Task: estimate the DFT-r2SCAN result for AcZn2PAs3N (space group Cm) (remark: doubtful: the cell and its end members may not have kept one structure).
Answer: excess enthalpy over a mechanical mixture of I-42m AcZn2PN4 and I-42m AcZn2PAs4 58.34 meV/atom